Computed values

At the r2SCAN with semicore states level, an In atom (bonded to 6 O at 2.09 to 2.31 Å) in InGaZnO$_{4}$ quenched into the amorphous state at 3 K ps⁻¹ (pristine, quenched model 2) (remark: such values missed their lab check, which had only other elements; a learned potential made the glass) shows a ¹¹⁵In quadrupolar coupling constant C_Q of -191 MHz.
At the HSE06 on r2SCAN geometries level, an In atom (bonded to 5 O and 1 H; to 6 O without the defect; 2.33 Å from the defect) at an O vacancy holding two H (charge +2; as one H on metal and a hydroxyl; the missing O was bonded to 4 In; nearest metals In at 2.1 Å, In at 2.2 Å, In at 2.3 Å, In at 2.6 Å and In at 3.6 Å) in amorphous InGaO_x (In/Ga = 2/1) (remark: such values missed their lab check, which had only other elements; a learned potential made the glass) shows a ¹¹⁵In quadrupolar coupling constant C_Q of 240 MHz.
At the r2SCAN meta-GGA level, an In atom (bonded to 6 O at 2.08 to 2.57 Å) in amorphous form of In$_{2}$O$_{3}$ (pristine, quenched model 4) (remark: such values missed their lab check, which had only other elements; a learned potential made the glass) shows a ¹¹⁵In quadrupolar coupling constant C_Q of -208 MHz and an EFG tensor asymmetry of 0.82.
According to r2SCAN meta-GGA, an In atom (bonded to 6 O; 3.92 Å from the defect) at interstitial H (charge +1; as a hydroxyl; nearest metals Zn at 2.4 Å, In at 2.7 Å, In at 2.7 Å, Zn at 2.8 Å and In at 2.9 Å) in amorphous In-Zn oxide (In:Zn = 2:1) (remark: such values missed their lab check, which had only other elements; a learned potential made the glass; includes a lasting rearrangement of the glass) has a ¹¹⁵In quadrupolar coupling constant C_Q of -130 MHz and an EFG tensor asymmetry of 0.58.
According to LAK on r2SCAN geometries, an In atom (bonded to 5 O; 3.00 Å from the defect) at interstitial H (charge -1; as a hydroxyl; nearest metals In at 2.7 Å, In at 2.7 Å, In at 2.9 Å, In at 3.0 Å and Ga at 3.0 Å) in a-InGaZnO (In:Ga:Zn = 3:1:1) (remark: such values missed their lab check, which had only other elements; a learned potential made the glass; metals trap two of the electrons, and in HSE06 such forms are almost never as stable as charge +1) has a ¹¹⁵In quadrupolar coupling constant C_Q of 162 MHz.
At the HSE06 on r2SCAN geometries level, an In atom (bonded to 5 O at 2.08 to 2.14 Å) in amorphous InZnO_x (In/Zn = 1/1) (pristine, quenched model 1) (remark: such values missed their lab check, which had only other elements; a learned potential made the glass) shows a ¹¹⁵In quadrupolar coupling constant C_Q of 161 MHz.
According to r2SCAN meta-GGA, an In atom (bonded to 5 O; 3.41 Å from the defect) at an O vacancy (charge 0; the missing O was bonded to 4 In; nearest metals In at 1.9 Å, In at 2.1 Å, In at 2.3 Å, In at 2.3 Å and In at 3.4 Å) in a-InGaZnO (In:Ga:Zn = 10:1:1) (remark: such values missed their lab check, which had only other elements; a learned potential made the glass; the sign means little, as η is near 1) has a ¹¹⁵In quadrupolar coupling constant C_Q of 168 MHz and an EFG tensor asymmetry of 0.96.
At the r2SCAN meta-GGA level, an In atom (bonded to 5 O; 3.24 Å from the defect) at interstitial H (charge +1; as a hydroxyl; nearest metals In at 2.5 Å, Zn at 2.5 Å, Zn at 2.5 Å, Ga at 2.9 Å and In at 3.2 Å) in amorphous In-Ga-Zn oxide (In:Ga:Zn = 1:1:2) (remark: such values missed their lab check, which had only other elements; a learned potential made the glass) shows a ¹¹⁵In quadrupolar coupling constant C_Q of -181 MHz and an EFG tensor asymmetry of 0.62.
According to r2SCAN meta-GGA, an In atom (bonded to 5 O at 2.03 to 2.38 Å) in a-InGaZnO (In:Ga:Zn = 2:1:1) (pristine, quenched model 1) (remark: such values missed their lab check, which had only other elements; a learned potential made the glass) has a ¹¹⁵In quadrupolar coupling constant C_Q of -232 MHz and an EFG tensor asymmetry of 0.28.
According to r2SCAN meta-GGA, an In atom (bonded to 5 O; 3.08 Å from the defect) at interstitial H (charge -1; as H on metal; nearest metals In at 1.9 Å, In at 1.9 Å, Zn at 2.8 Å, Zn at 2.9 Å and In at 3.1 Å) in amorphous InZnO_x (In/Zn = 5/1) (remark: such values missed their lab check, which had only other elements; a learned potential made the glass; usually not the lowest form at this charge; includes a lasting rearrangement of the glass) has a ¹¹⁵In quadrupolar coupling constant C_Q of 194 MHz and an EFG tensor asymmetry of 0.56.
At the LAK on r2SCAN geometries level, an In atom (bonded to 5 O; to 6 O without the defect; 2.47 Å from the defect) at an O vacancy holding one H (charge -1; as H on metal; the missing O was bonded to 3 In and 1 Ga; nearest metals Ga at 1.6 Å, In at 2.2 Å, In at 2.4 Å, In at 2.5 Å and Ga at 3.4 Å) in a-InGaZnO (In:Ga:Zn = 2:1:2) (remark: such values missed their lab check, which had only other elements; a learned potential made the glass; it may ionize in a larger cell; metals trap two of the electrons, and in HSE06 such forms are almost never as stable as charge +1; includes a lasting rearrangement of the glass; the sign means little, as η is near 1) shows a ¹¹⁵In quadrupolar coupling constant C_Q of 167 MHz.
At the LAK on r2SCAN geometries level, an In atom (bonded to 5 O; to 6 O without the defect; 3.97 Å from the defect) (the higher in coupling of 2 such) at an O vacancy (charge +2; the missing O was bonded to 2 In and 2 Ga; nearest metals Ga at 2.2 Å, In at 2.3 Å, In at 2.5 Å, Ga at 2.8 Å and Zn at 3.3 Å) in a-InGaZnO (In:Ga:Zn = 4:1:1) (remark: such values missed their lab check, which had only other elements; a learned potential made the glass; includes a lasting rearrangement of the glass) shows a ¹¹⁵In quadrupolar coupling constant C_Q of 204 MHz.